Formula, Case, Method, Remark, Result
low-cristobalite SiO₂(101) (single-silanol coverage: 4.9 nm⁻²), "band of the Ru-C stretch of CH bonded to two C and Ru (2 modes per cell) at the reacting site before the step O-Ru(EtCp)* + N2H4 → O-Ru(NHNH2)* + EtCpH (earlier: Ru(EtCp)(dmpd) binds at O-H and loses dmpd as Hdmpd; dmpd = 2,4-dimethylpentadienyl), computational cell 1.6 nm² in area", rev-vdW-DF2, -, mean bond length ⟨r⟩ of the stretching bonds 2.113 Å
amorphous HfO₂ surface model (OH coverage = 6.7 nm⁻²), "band of the bend of OH bonded to two Hf (the highest in wavenumber of 7 such; one mode per cell) at the reacting site after the step O-HfCl3* + H2O → O-HfCl2(OH)* + HCl (earlier: HfCl4 binds at O-H and loses Cl as HCl), computational cell 1.2 nm² in area", DFT-PBEsol, "not checked against measurements; one small patch, and a learned potential made the glass; the product may have lower forms; rough, from few k-points", IR band intensity per simulation cell (sum over both field directions parallel to the surface) 210 km/mol